At the DFT (PBEsol) level, substitutional Ru on the Ni sublattice at the Σ9 (221)/[1-10] STGB in CsCl-type NiAl (A = 0.74 nm² per solute) (remark: not checked against measurements) shows a segregation energy from a substitutional site in bulk NiAl (negative if bound) (most stable site) of 0.07 eV.